DFT results

Compound, Space group, Case, Method, Remark, Formation energy per atom [eV atom⁻¹]
Janus SnSSe, P3m1, "sheet, 1 layer", LDA, doubtful: it includes the strain energy of another functional's geometry, -0.36
SnPtS4, C2/m, "isolated sheet, 1-layer slab", PET-OMat-S+D3(BJ) (machine-learned potential), -, -0.43
CuGaOS, P3m1, -, GGA-PBEsol, -, -0.74
RuIr, P-6m2, -, PET-OMAD-S (machine-learned potential), -, -0.02